formula  symmetry  method  result
rubidium potassium indium chloride Rb$_2$KInCl$_4$  P2/m, no. 10  r²SCAN+rVV10  avg. Bader vol. (Rb) 28.4 Å³; avg. Bader vol. (K) 21.7 Å³; avg. Bader vol. (In) 32.0 Å³; avg. Bader vol. (Cl) 38.0 Å³
cesium barium uranium sulfide Cs$_4$BaU$_3$S$_{12}$  Im$\bar{3}$m, no. 229  r²SCAN+rVV10  avg. Bader vol. (Cs) 36.6 Å³; avg. Bader vol. (Ba) 24.4 Å³; avg. Bader vol. (U) 17.8 Å³; avg. Bader vol. (S) 31.7 Å³
magnesium niobium selenide MgNb$_2$Se$_4$  C2/m, no. 12  DFT (r2SCAN)  avg. Bader vol. (Mg) 6.0 Å³; avg. Bader vol. (Nb) 14.4 Å³; avg. Bader vol. (Se) 27.8 Å³
CuNiSeS  R3m, no. 160  DFT (r2SCAN)  avg. Bader vol. (Cu) 13.1 Å³; avg. Bader vol. (Ni) 13.0 Å³; avg. Bader vol. (Se) 24.6 Å³; avg. Bader vol. (S) 22.0 Å³
lanthanum tin germanide La$_2$Sn$_5$Ge  I4mm, no. 107  DFT (r2SCAN)  avg. Bader vol. (La) 23.0 Å³; avg. Bader vol. (Sn) 28.8 Å³; avg. Bader vol. (Ge) 26.6 Å³
calcium rhodium copper antimonide Ca$_2$Rh$_3$CuSb$_4$  P$\bar{4}$m2, no. 115  DFT (r2SCAN)  avg. Bader vol. (Ca) 14.7 Å³; avg. Bader vol. (Rh) 22.7 Å³; avg. Bader vol. (Cu) 16.2 Å³; avg. Bader vol. (Sb) 25.1 Å³
hafnium zinc phosphide Hf$_4$ZnP  I422, no. 97  DFT (r2SCAN)  avg. Bader vol. (Hf) 18.0 Å³; avg. Bader vol. (Zn) 17.9 Å³; avg. Bader vol. (P) 20.9 Å³
thulium cobalt phosphide Tm$_6$Co$_{30}$P$_{19}$  P$\bar{6}$, no. 174  DFT (r2SCAN)  avg. Bader vol. (Tm) 12.8 Å³; avg. Bader vol. (Co) 10.3 Å³; avg. Bader vol. (P) 13.7 Å³